* Sn3S4Se2 (R3, #146), 2D sheet, 2 layers: MS-PBEl (remark: doubtful) electron affinity 4.80 eV
* Pb6MgS7 (001) surface (C2/m, #12), 9.1 Å film: DFT-LDA electron affinity 3.71 eV